First-principles data

According to harmonic transition-state theory on r2SCAN+rVV10//rev-vdW-DF2, the reaction BN* → B* + N* on Si-terminated NiSi2(111) (remark: the same calculation in rev-vdW-DF2 missed its lab check on barriers; the surface itself rearranges; a lower minimum than the products' lies just after the saddle) has a log10 of the backward rate constant in s⁻¹ (300 °C, per site at unit coverages) of 13.0. According to GGA-PBEsol, the Σ89 (994)[1-10] symmetric tilt grain boundary in bcc Ta (remark: not checked against measurements; may depend on the cell's size) has a work of separation of 4.38 J/m². According to LDA, Mg-doped wurtzite ZnO with Mg on 50% of cation sites ((0001) film, εxx = εyy = -3%, single SQS cell (Zn24Mg24O48)) (remark: the same calculation in r2SCAN+rVV10 missed its lab check) has an optical permittivity perpendicular to c of 3.66 and an optical permittivity along c of 3.79. At the optB88-vdW//rev-vdW-DF2 level, the reaction SiHI2* → SiHI* + I* on Si-terminated ZrSi2(021) (axes c < a < b) (remark: the same calculation in rev-vdW-DF2 missed its lab check) shows an activation barrier from the adsorbed reactant of 0.09 eV. According to optB88-vdW//rev-vdW-DF2, SiI2 on Si-terminated MnP-type RhSi(011), axes b < a < c (remark: the same calculation in rev-vdW-DF2 missed its lab check; some starts fell apart, so it may be short-lived) has an adsorption energy (negative if bound) of -2.98 eV and a formation energy (against HI(g), SiH4(g) and H2(g)) of -3.10 eV. According to r2SCAN ΔSCF on HSE06 geometries, an O atom (bonded to 1 Ga at 1.89 Å, 1 Zn at 1.93 Å and 1 W at 1.97 Å; bonded to the added W; 1.9 Å into the amorphous InGa3Zn2O8 from the interface) at W on Ga's site with added H (charge +3; spin moment 1 μB; 2.7 Å into the amorphous InGa3Zn2O8 from the interface) in a stack of all-amorphous Al2O3-on-InGa3Zn2O8 stack (remark: atoms' shifts narrowly missed their lab check; one small model of the interface; the mean of any spin-split line; includes a wider rearrangement of the stack; a lower structure may be missing) has a core-level O 1s binding-energy shift (relative to the mean line inside the amorphous InGa3Zn2O8 without the defect) of 1.40 eV. According to r2SCAN+rVV10, initially bare Si0.5Ge0.5(100), with buckled dimers (p(2×2)), after adsorbing 13.1 F per nm² (1.23 nm² supercell) (remark: a rebuilt layer, which a real surface needn't reach; one random arrangement of the alloy; this method missed its lab check on level shifts) has a shift of the vacuum level from the unmodified surface (against the potential deep in the slab) of 1.21 eV. According to harmonic transition-state theory on rev-vdW-DF2, the formation of adsorbed Cp and SiH2 from adsorbed cyclo[CH(SiH2)CHCHCHCH] on silicon-terminated hexagonal MoSi2(10-11) (remark: this method missed its lab check on barriers; no saddle was found on the path) has a log10 of the forward rate constant in s⁻¹ (200 °C) of 5.4, a log10 of the forward rate constant in s⁻¹ (300 °C) of 7.2, a log10 of the forward rate constant in s⁻¹ (400 °C) of 8.4 and a log10 of the backward rate constant in s⁻¹ (300 °C, per site at unit coverages) of 8.2. At the rev-vdW-DF2 level, c-[C(CH2)CHCHCHCH]* + O* → c-[C(CH2)CCHCHCH]* + OH* on Pt(111) (remark: not checked against measurements) shows a reaction energy (each species adsorbed separately) of 0.86 eV. At the r²SCAN level, a Zn atom (bonded to 4 O at 1.87 to 2.01 Å) in InGaZnO4 (amorphous, quench rate = 270 K/ps) (pristine structure from quench run 3) (remark: such values missed their lab check; a learned potential made the glass) shows a quadrupole coupling C_Q of ⁶⁷Zn of -21.8 MHz and a field-gradient asymmetry η of 0.78. According to r2SCAN with HSE06 band edges, a H-for-O substitution in rhombohedral YOF (R-3m) (remark: the carriers may be the host's own; this method missed its lab check on levels) has a zero phonon line (hole capture at charge -1) of 5.50 eV, a relaxation energy (hole capture at charge -1) of 1.50 eV and an emission width at 300 K (hole capture at charge -1) of 0.74 eV. According to optB88-vdW//rev-vdW-DF2, breakdown of CCHCH(O)CCC already adsorbed on molybdenum (110) into CCCCHO* and CHC* (remark: the same calculation in rev-vdW-DF2 missed its lab check) has an activation barrier from the adsorbed reactant of 0.41 eV. At the GGA-PBEsol level, the band of the O-H stretch of OH bonded to Hf (the 2nd highest in wavenumber of 3 such; one mode per cell) at the reacting site before the step Hf-O-H* + SiCl4 → Hf-O-SiCl3* + HCl (earlier: HfCl4 binds at O-H and loses Cl as HCl, then H2O replaces the grafted group's Cl with OH, releasing HCl (three times)) on Q³ α-cristobalite SiO2(101) surface (4.9 SiOH nm⁻²) (1.6 nm² surface cell) (remark: such values missed their lab check in r2SCAN+rVV10) shows a harmonic wavenumber of 3752 cm-1. At the harmonic transition-state theory on r2SCAN+rVV10//rev-vdW-DF2 level, acetylacetonate transfer from adsorbed Al(acac) to the Ru(10-15) surface to leave a bare Al adatom (acac: acetylacetonate) (remark: the same calculation in rev-vdW-DF2 missed its lab check on barriers; the barrier may be too low, as DFT didn't follow the whole path) shows a log10 of the forward rate constant in s⁻¹ (200 °C) of 0.0, a log10 of the forward rate constant in s⁻¹ (300 °C) of 2.3, a log10 of the forward rate constant in s⁻¹ (400 °C) of 3.9 and a log10 of the backward rate constant in s⁻¹ (300 °C, per site at unit coverages) of 5.4. According to ωB97M-V/SMD//B3LYP-D4 with no outer waters, aqueous [Ni(C5H5N)(H2O)5]²⁺ (octahedral, triplet, ligand bound by 1 ring N; ligand, in any protonation state: pyridine) has a HOMO energy of -10.031 eV, a LUMO energy (may be a diffuse state) of 0.439 eV, a continuum solvation energy of -819.4 kJ/mol and a dipole moment (about the center of mass) of 4.56 D. According to rev-vdW-DF2, Al(C2H5)F2* dissociation to Al(C2H5)F* + F* on the (110) face of the γ phase of TiAl, Al-terminated has a Al-F distance in the transition state (breaking bond) of 3.15 Å, a magnitude of the transition state's imaginary frequency (rigid slab) of 115 cm-1, a net Bader charge on the adsorbate in the transition state of -1.49 e and a zero-point correction to the forward barrier of -0.02 eV. According to r²SCAN, monoclinic (P21/c) HfO2 with Al on 6.25% of the cation sites and compensating vacancies on 1.56% of the O sites (stress-free, one quasi-random Hf30Al2O63 cell) (remark: not checked against measurements) has an energy relative to the polar Pca21 phase of -59.0 meV per formula unit. At the PBEsol ΔSCF on r2SCAN+rVV10 geometries level, a Cl atom (in Cl3MoO; bonded to Mo, and to Hf of the surface; Cl-Mo 2.47 Å, Cl-surface Hf 2.70 Å; one of 2 alike) of the adsorbed product of the step O-H* + MoOCl4 → O-MoOCl3* + HCl on hydroxylated monoclinic HfO2(-111), with 2.3 terminal OH and 2.3 bridging OH per nm² (coverage 0.76 per nm²) (remark: its lab check passed, but had no case like this; the product may have lower forms) shows a core-level Cl 2p3/2 binding energy (from the vacuum level of the adsorbate-free surface, calibrated to one measured line) of 203.98 eV. According to DD-PBE0 + transition-state theory with r2SCAN prefactors, interstitial H in amorphous In-Ga oxide (In:Ga = 1:5) (180-atom sample no. 1) (remark: a learned potential made the glass; the activation energy is too high, to judge by measurements) has a log10 of the defect's diffusivity in cm²/s (charge +1, at 100 °C) of -20.4, a log10 of the defect's diffusivity in cm²/s (charge +1, at 200 °C) of -16.3, a log10 of the defect's diffusivity in cm²/s (charge +1, at 300 °C) of -13.7 and a log10 of the defect's diffusivity in cm²/s (charge +1, at 400 °C) of -11.9. According to HSE06 on r2SCAN geometries, an O atom (bonded to 1 In and 3 Zn; 3.50 Å from the defect) at interstitial H (charge -1; as a hydroxyl; nearest metals Zn at 2.4 Å, Zn at 2.4 Å, Zn at 2.6 Å, In at 2.6 Å and In at 2.7 Å) in amorphous InGaZnO_x (In/Ga/Zn molar ratio 3/1/2) (remark: such values missed their lab check; a learned potential made the glass; it may ionize in a larger cell; metals trap two of the electrons, and in HSE06 such forms are almost never as stable as charge +1) has a quadrupole coupling C_Q of ¹⁷O of 1.52 MHz. According to HSE06-D3(BJ)//r2SCAN+rVV10, the reaction [C5H7O2]* + Mo(CO)6 → [C5H7O2]Mo(CO)5* + CO at a full inhibitor layer of acetylacetone (enol) (bound by Hacac + OH* → C5H7O2* + H2O; 3.6 per nm²) on OH-terminated amorphous Al2O3 (7.2 OH nm⁻²) (surface cell area 1.11 nm²) (remark: not checked against measurements; one patch of a glass that a learned potential made; the slab has a lower form) has a transition-state energy (relative to the separated reactants) of 0.79 eV, an activation barrier (from the adsorbed state) of 1.29 eV, a reaction energy (from the separated reactants to the adsorbed products) of 0.43 eV and a reaction energy (from the separated reactants to the separated products) of 0.44 eV. According to HSE06 (partly with r2SCAN force constants) + T-matrix and Boltzmann transport, H on N's site in BN (F-43m) (charge +1, 1 unpaired electron, no free-carrier scattering, 1e20 defects/cm³) (remark: the same calculation in r2SCAN missed its lab check on dopants that give free carriers; the defect's scattering is probably a little low; leaves out scattering by the defect's spin or reorientation; from a small supercell, whose images affect the defect strongly) has a lattice thermal conductivity at 300 K (free paths limited by boundaries to 20 nm) of 51.3 W/(m K), a lattice thermal conductivity at 300 K (free paths limited by boundaries to 100 nm) of 109 W/(m K) and a lattice thermal conductivity at 300 K (free paths limited by boundaries to 1000 nm) of 177 W/(m K). According to r2SCAN on r2SCAN+rVV10 geometries, a C atom (bonded to H and 2 C; one of 4 alike) of intact adsorbed benzotriazole on p(2×2)-O/Ir(111) (0.25 ML, fcc hollow) (surface coverage 0.98 nm⁻²) has a Bader charge of C (ground state) of 0.04 e and a range of the initial-state C 1s shifts over the like atoms (highest less lowest) of 0.24 eV. According to rev-vdW-DF2 with HSE06 band edges, a Bi-for-La substitution in hexagonal La2O3 (P-3m1) (each chemical potential set to the energy per atom of the pure element) (remark: not checked against measurements) has a formation energy with Fermi level in mid gap of 5.58 eV and a most stable charge with Fermi level in mid gap of 0.00 e.